polar orthorhombic (Pca21) ZrO2 with Y on 12.5% of the cation sites and Ta on 12.5% of the cation sites (stress-free, one quasi-random Zr24Y4Ta4O64 cell) was studied in HSE06 (remark: not checked against measurements), where its mean optical permittivity equals 4.64.
monoclinic (P21/c) HfO2 with Zr on 50% of the cation sites, with the dopants filling adjacent cation planes in turn, normal to the polar phase's a axis (stress-free, Hf16Zr16O64 cell) was studied in r2SCAN+rVV10 (remark: not checked against measurements), where its mean optical permittivity equals 4.74.
Within r2SCAN+rVV10, polar orthorhombic (Pca2_1) Hf₀.₅Zr₀.₅O₂, La on 6.25% of cation sites, Ti on 3.12% of cation sites, compensating O vacancies on 1.56% of O sites (zero pressure, one Zr₁₅Hf₁₄La₂TiO₆₃ SQS) (remark: not checked against measurements) is found to have a mean optical permittivity of 4.93.
Sb-doped polar orthorhombic Hf₀.₅Zr₀.₅O₂ (Pca2₁) with Sb on 12.5% of cation sites and charge-compensating vacancies on 3.12% of O sites (zero pressure, one Hf₁₄Zr₁₄Sb₄O₆₂ SQS) was studied in PBEsol (remark: not checked against measurements), where its mean optical permittivity equals 5.57.
tetragonal (P42/nmc) HfO2 with Y on 12.5% of the cation sites, Ti on 6.25% of the cation sites and compensating vacancies on 3.12% of the O sites (stress-free, one quasi-random Hf26Y4Ti2O62 cell) was studied in HSE06 (remark: not checked against measurements; the tetragonal cell is distorted, and is tetragonal only on average), where its mean optical permittivity equals 4.40.
Within r²SCAN, Er-doped polar orthorhombic Hf₀.₅Zr₀.₅O₂ (Pca2₁) with Er on 18.8% of cation sites and charge-compensating vacancies on 4.69% of O sites (zero pressure, one Hf₁₃Zr₁₃Er₆O₆₁ SQS) (remark: not checked against measurements; the polar phase is strongly distorted; a more distorted form of the stress-free polar phase is lower) is found to have a mean optical permittivity of 4.66.
Within r2SCAN+rVV10, HfO₂ (polar orthorhombic, No. 29) doped with Al and V on 3.12% and 3.12% of the cation sites respectively (zero pressure, one Hf₃₀AlVO₆₄ SQS) (remark: not checked against measurements) is found to have a mean optical permittivity of 4.82.
tetragonal Hf₀.₅Zr₀.₅O₂ in P42/nmc with La at 12.5% and Ce at 6.25% of the cation sites and O vacancies at 3.12% of the O sites for charge neutrality (zero pressure, one Hf₁₃Zr₁₃La₄Ce₂O₆₂ SQS) was studied in r²SCAN (remark: not checked against measurements; the tetragonal cell is distorted, and is tetragonal only on average), where its mean optical permittivity equals 4.96.
Within r2SCAN+rVV10, t-ZrO₂:Ba (P42/nmc) with 3.12% Ba on the cation sublattice and 1.56% charge-compensating V_O on the O sublattice (-1% biaxial strain relative to the polar phase's (111) plane, lowest-energy orientation for this phase, one Zr₃₁BaO₆₃ SQS cell) (remark: not checked against measurements) is found to have a mean optical permittivity of 5.06.
(In, Nb) co-doped monoclinic HfO₂ (P21/c) with 12.5% In and 12.5% Nb on the cation sites (zero pressure, one Hf₂₄In₄Nb₄O₆₄ SQS) was studied in PBEsol (remark: not checked against measurements), where its mean optical permittivity equals 5.20.
Within r²SCAN, Mn-doped polar orthorhombic HfO₂ (Pca2₁) with Mn on 9.38% of cation sites and charge-compensating vacancies on 4.69% of O sites (zero pressure, one Hf₂₉Mn₃O₆₁ SQS) (remark: not checked against measurements; the polar phase is strongly distorted) is found to have a mean optical permittivity of 4.64.
t-ZrO₂:Sr (P42/nmc) with 6.25% Sr on the cation sublattice and 3.12% charge-compensating V_O on the O sublattice (+2% biaxial strain relative to the polar phase's (111) plane, lowest-energy orientation for this phase, one Zr₃₀Sr₂O₆₂ SQS cell) was studied in r²SCAN (remark: not checked against measurements; the tetragonal cell is distorted, and is tetragonal only on average), where its mean optical permittivity equals 4.86.
Within LDA, polar orthorhombic (Pca2_1) ZrO₂, La on 6.25% of cation sites, Ge on 3.12% of cation sites, compensating O vacancies on 1.56% of O sites (zero pressure, one Zr₂₉La₂GeO₆₃ SQS) (remark: not checked against measurements) is found to have a mean optical permittivity of 5.41.
ZrO₂:Ge (9.38 cat%) in the monoclinic P21/c phase (zero pressure, one Zr₂₉Ge₃O₆₄ SQS) was studied in r²SCAN (remark: not checked against measurements), where its mean optical permittivity equals 4.78.
Within r²SCAN, polar orthorhombic (Pca2_1) ZrO₂, Gd on 6.25% of cation sites, Ga on 6.25% of cation sites, compensating O vacancies on 3.12% of O sites (zero pressure, one Zr₂₈Gd₂Ga₂O₆₂ SQS) (remark: not checked against measurements) is found to have a mean optical permittivity of 4.86.
Within PBEsol, P21/c monoclinic Hf₀.₅Zr₀.₅O₂ with 6.25% Al and 3.12% Ce cation-site substitution and 1.56% compensating O-site vacancies (zero pressure, one Zr₁₅Hf₁₄Al₂CeO₆₃ SQS) (remark: not checked against measurements) is found to have a mean optical permittivity of 5.13.
Ti-doped tetragonal ZrO₂ (P42/nmc) with 6.25% of the cation sites substituted (+1% biaxial strain relative to the polar phase's (001) plane, lowest-energy orientation for this phase, one Zr₃₀Ti₂O₆₄ SQS cell) was studied in r2SCAN+rVV10 (remark: not checked against measurements; the tetragonal cell is distorted, and is tetragonal only on average), where its mean optical permittivity equals 5.08.
t-Hf₀.₅Zr₀.₅O₂:Sr (P42/nmc) with 3.12% Sr on the cation sublattice and 1.56% charge-compensating V_O on the O sublattice (0% biaxial strain relative to the polar phase's (001) plane, lowest-energy orientation for this phase, one Zr₁₆Hf₁₅SrO₆₃ SQS cell) was studied in PBEsol (remark: not checked against measurements; the tetragonal cell is distorted, and is tetragonal only on average), where its mean optical permittivity equals 5.26.
ZrO₂ (polar orthorhombic, No. 29) doped with In and Nb on 12.5% and 12.5% of the cation sites respectively (zero pressure, one Zr₂₄In₄Nb₄O₆₄ SQS) was studied in r²SCAN (remark: not checked against measurements), where its mean optical permittivity equals 5.14.
Within r2SCAN+rVV10, (Sr, W) co-doped monoclinic ZrO₂ (P21/c) with 3.12% Sr and 3.12% W on the cation sites (zero pressure, one Zr₃₀SrWO₆₄ SQS) (remark: not checked against measurements) is found to have a mean optical permittivity of 4.94.
Within r2SCAN+rVV10, (Si, Ti) co-doped monoclinic HfO₂ (P21/c) with 3.12% Si and 3.12% Ti on the cation sites (zero pressure, one Hf₃₀SiTiO₆₄ SQS) (remark: not checked against measurements) is found to have a mean optical permittivity of 4.60.
Within LDA, tetragonal (P42/nmc) HfO2 with Si on 3.12% of the cation sites (stress-free, one quasi-random Hf31SiO64 cell) (remark: not checked against measurements; the cell is held, and may deform if free) is found to have a mean optical permittivity of 5.17.
Within r²SCAN, P21/c monoclinic ZrO₂ with 6.25% La and 6.25% Ga cation-site substitution and 3.12% compensating O-site vacancies (zero pressure, one Zr₂₈La₂Ga₂O₆₂ SQS) (remark: not checked against measurements) is found to have a mean optical permittivity of 4.74.
Within r2SCAN+rVV10, tetragonal (P42/nmc) HfO₂ doped with Sn on 6.25% of the cation sites, plus uncompensated vacancies on 3.12% of the O sites (zero pressure, one Hf₃₀Sn₂O₆₂ SQS) (remark: not checked against measurements; the tetragonal cell is distorted, and is tetragonal only on average; the cell is held, and may deform if free) is found to have a mean optical permittivity of 4.90.
Within HSE06, t-Hf₀.₅Zr₀.₅O₂:Fe (P42/nmc) with 12.5% Fe on the cation sublattice and 3.12% charge-compensating V_O on the O sublattice (zero pressure, one Hf₁₄Zr₁₄Fe₄O₆₂ SQS) (remark: not checked against measurements; the tetragonal cell is distorted, and is tetragonal only on average) is found to have a mean optical permittivity of 4.62.
monoclinic (P21/c) ZrO2 with Sc on 12.5% of the cation sites and Nb on 12.5% of the cation sites (stress-free, one quasi-random Zr24Sc4Nb4O64 cell) was studied in PBEsol (remark: not checked against measurements), where its mean optical permittivity equals 5.49.
t-ZrO₂:Ca (P42/nmc) with 3.12% Ca on the cation sublattice and 1.56% charge-compensating V_O on the O sublattice (+2% biaxial strain relative to the polar phase's (111) plane, lowest-energy orientation for this phase, one Zr₃₁CaO₆₃ SQS cell) was studied in r2SCAN+rVV10 (remark: not checked against measurements; the tetragonal cell is distorted, and is tetragonal only on average), where its mean optical permittivity equals 4.99.
Ce-doped tetragonal Hf₀.₅Zr₀.₅O₂ (P42/nmc) with 3.12% of the cation sites substituted (zero pressure, one Zr₁₆Hf₁₅CeO₆₄ SQS) was studied in PBEsol (remark: not checked against measurements), where its mean optical permittivity equals 5.48.
t-ZrO₂:La (P42/nmc) with 12.5% La on the cation sublattice and 3.12% charge-compensating V_O on the O sublattice (-2% biaxial strain relative to the polar phase's (001) plane, lowest-energy orientation for this phase, one Zr₂₈La₄O₆₂ SQS cell) was studied in r²SCAN (remark: not checked against measurements; the tetragonal cell is distorted, and is tetragonal only on average), where its mean optical permittivity equals 4.96.
Bi-doped polar orthorhombic HfO₂ (Pca2₁) with Bi on 12.5% of cation sites and charge-compensating vacancies on 3.12% of O sites (zero pressure, one Hf₂₈Bi₄O₆₂ SQS) was studied in LDA (remark: not checked against measurements), where its mean optical permittivity equals 5.39.
t-Hf₀.₅Zr₀.₅O₂:Lu (P42/nmc) with 18.8% Lu on the cation sublattice and 4.69% charge-compensating V_O on the O sublattice (zero pressure, one Hf₁₃Zr₁₃Lu₆O₆₁ SQS) was studied in PBEsol (remark: not checked against measurements; the tetragonal cell is distorted, and is tetragonal only on average; nearer to cubic than to tetragonal), where its mean optical permittivity equals 5.15.
Within HSE06, polar orthorhombic (Pca2_1) ZrO₂, Ga on 6.25% of cation sites, Sc on 6.25% of cation sites, compensating O vacancies on 3.12% of O sites (zero pressure, one Zr₂₈Ga₂Sc₂O₆₂ SQS) (remark: not checked against measurements; the polar phase is strongly distorted) is found to have a mean optical permittivity of 4.54.